First-principles data

With rev-vdW-DF2, we obtain for SrCa5S2Se4 [C2/m] (remark: doubtful: it includes the strain energy of another functional's geometry) a ΔH_f of -2.18 eV/atom.

With r2SCAN meta-GGA, we obtain for W4MoC5 [Amm2, orthorhombic] a ΔH_f of -0.23 eV/atom.

With DFT (PBEsol), we obtain for Ba5Au2O8 [I4/mmm] a ΔH_f of -2.00 eV/atom.

Calculations on InAl3Sb3As [P3m1] with HSE06 hybrid DFT (remark: doubtful: it includes the strain energy of another functional's geometry) yield a ΔH_f of -0.29 eV/atom.

With RPA@r²SCAN, we obtain for SnO2 [Pmn21] (remark: doubtful: it includes the strain energy of another functional's geometry) a ΔH_f of -1.76 eV/atom. Experimentally, SnO2 (rutile, P42/mnm) has a formation enthalpy of -138.8 kcal/mol.

Calculations on CaAlLaGa [F-43m, cubic] with LAK yield a ΔH_f of -0.41 eV/atom.

Calculations on Tl2HSCl [P4mm, tetragonal] with PET-OMat-S (machine-learned potential) yield a ΔH_f of -0.59 eV/atom.

Calculations on SrRh2B2 [Fddd] with AM05 (remark: doubtful: it includes the strain energy of another functional's geometry) yield a ΔH_f of -0.52 eV/atom.

Calculations on Sc4Zr [I4/m, tetragonal] with r²SCAN+D3(BJ)+SOC yield a ΔH_f of 0.04 eV/atom.

With AM05, we obtain for Li3NbSeTe3 [R3m] a ΔH_f of -0.64 eV/atom.

Calculations on KRbS [P42/mmc] with r²SCAN+rVV10 (remark: doubtful: it includes the strain energy of another functional's geometry) yield a ΔH_f of -1.26 eV/atom.

With SevenNet-l3i5 (machine-learned potential), we obtain for Y2TiIn2 [Immm, orthorhombic] a ΔH_f of -0.28 eV/atom.